{"compound": "Rh14CuAl", "space_group": "P4/mmm", "system": "neutral Al-on-Rh antisite (site 3 of 5), 32-atom cell, from the pure elements", "method": "hybrid DFT (HSE06)", "remark": "doubtful: it includes the strain energy of another functional's geometry", "defect formation energy [eV]": -2.0}
{"compound": "Ta2NbN3", "space_group": "P63/mmc, No. 194", "system": "neutral O at an interstitial site (O_i), 48-atom supercell, referenced to the pure elements", "method": "SOGGA", "remark": "doubtful: it includes the strain energy of another functional's geometry", "defect formation energy [eV]": 1.9}
{"compound": "YSc3Al2N6", "space_group": "P2/m, No. 10", "system": "neutral Sc vacancy defect (Vac_Sc) (site 2 of 2), 24-atom supercell, referenced to the pure elements", "method": "rSCAN", "remark": "doubtful: it includes the strain energy of another functional's geometry", "defect formation energy [eV]": 8.5}
{"compound": "InCrO3", "space_group": "R-3, No. 148", "system": "neutral In on the Cr site (In_Cr), 40-atom supercell, referenced to the pure elements", "method": "r²SCAN+rVV10", "defect formation energy [eV]": 1.7}